Calculations on GeMg3P4Rb2 in C222, #21 with evGW@r2SCAN yield a computed band gap of 2.4 eV.
Calculations on AuI in C2/m with DD-RSH-CAM yield a computed band gap of 2.7 eV.
With r2SCAN+rVV10, we obtain for GeS2Se2Ti in C2/m, #12 (with the lattice vectors of SiGeS2Se2) a computed band gap of 0.0 eV.
Calculations on Cr3FeMo2 in R-3m, #166 with PBEsol yield a computed band gap of 0.0 eV.
Calculations on SbSe3Si in R-3, #148 with HSE06+D3(BJ) yield a computed band gap of 1.0 eV.
Calculations on C2F6O3 in P-1, #2 (under an applied pressure of 1.5 GPa) with DD-RSH-CAM yield a computed band gap of 12.8 eV.
Calculations on Li2TeIBr5 in Cm (+2% uniaxial strain along [100], other dimensions held) with ωB97X yield a computed band gap of 6.7 eV.
With HSE12+SOC, we obtain for As3In4N in Amm2, #38 (with the lattice vectors of In4NP3) a computed band gap of 0.0 eV.